- AgIBr2 in No. 12: LDA (remark: doubtful: it includes the strain energy of another functional's geometry) heat of formation -0.5 eV per atom
- La2NiGa6 in No. 225: SevenNet-0 (machine-learned potential) heat of formation -0.6 eV per atom
- Na2PbI4 in Cmmm: SOGGA11 (remark: doubtful: it includes the strain energy of another functional's geometry) heat of formation -0.9 eV per atom
- ZnO in No. 87: SevenNet-l3i5 (machine-learned potential) heat of formation -1.4 eV per atom [expt.: ZnO (P63mc): formation enthalpy = -83.17 kcal/mol, or -1.803 eV/atom (powder, 298 K, inactive, BET 0.5 m2/g)]
- Zr4NiBi2 in No. 140: LDA (remark: doubtful: it includes the strain energy of another functional's geometry) heat of formation -0.4 eV per atom
- Ga4NP3 in No. 156: vdW-DF2 (remark: doubtful: it includes the strain energy of another functional's geometry) heat of formation -0.2 eV per atom
- Cd2P3I in No. 15: PBEsol heat of formation -0.3 eV per atom
- La2YLuO4Te2 in No. 38: r2SCAN heat of formation -3.2 eV per atom
- Sr2Zn2InGa5 in No. 5: r²SCAN+SOC heat of formation -0.4 eV per atom
- BaCu2GaS4 in No. 121: HSE06 (remark: doubtful: it includes the strain energy of another functional's geometry) heat of formation -0.9 eV per atom
- Cu10Sn3 in P63/m: HSE06 heat of formation -0.1 eV per atom
- CdHg4ZnS6 in No. 8: HSE06 heat of formation -0.5 eV per atom
- Fe2CoNi in No. 47: MACE-MPA-0 (machine-learned potential) heat of formation 0.0 eV per atom
- CaZnIn2N2 in No. 74: AM05 (remark: doubtful: it includes the strain energy of another functional's geometry) heat of formation -0.1 eV per atom
- VMn3Te8 in R-3m, sheet, 1 layer: vdW-DF-C09 (remark: doubtful: it includes the strain energy of another functional's geometry) heat of formation 0.0 eV per atom
- Zr2Ge in No. 139: PBEsol heat of formation -0.8 eV per atom
- GaAl7P7As in Cm: r2SCAN heat of formation -0.7 eV per atom
- Hf8Ni4As3P in No. 8: optB88-vdW (remark: doubtful: it includes the strain energy of another functional's geometry) heat of formation -0.8 eV per atom
- TiW3 in No. 225: r2SCAN heat of formation -0.1 eV per atom
- Y4PtIn3 in No. 123: PBEsol heat of formation -0.7 eV per atom
- GaAlSSe2 in No. 9: r2SCAN heat of formation -0.9 eV per atom
- Li4SeO5 in No. 15: LDA (remark: doubtful: it includes the strain energy of another functional's geometry) heat of formation -1.7 eV per atom
- TaVW4 in No. 123: BEEF-vdW (remark: doubtful: it includes the strain energy of another functional's geometry) heat of formation -0.1 eV per atom
- Y6Ni2Li3CuAl6 in No. 174: optPBE-vdW (remark: doubtful: it includes the strain energy of another functional's geometry) heat of formation -0.4 eV per atom
- NiPt7Al4 in No. 6: r2SCAN heat of formation -0.9 eV per atom
- SrMgSn in No. 62: HSE06 (remark: doubtful: it includes the strain energy of another functional's geometry) heat of formation -0.6 eV per atom
- Fr2MgSe2 in No. 72: PET-MAD-S 1.6 (machine-learned potential) heat of formation -1.4 eV per atom
- LaZn2As2 in No. 164: vdW-DF2 (remark: doubtful: it includes the strain energy of another functional's geometry) heat of formation -0.6 eV per atom
- Nb3Te2 in No. 139: HSE06+D3(BJ) (remark: doubtful: it includes the strain energy of another functional's geometry) heat of formation -0.4 eV per atom
- Be3CuS4 in No. 215: RPA@r²SCAN heat of formation -1.0 eV per atom
- V4CoRu3 in No. 229: PBEsol heat of formation -0.2 eV per atom
- Cs2Rb2AgAuP2 in No. 5: r2SCAN heat of formation -0.5 eV per atom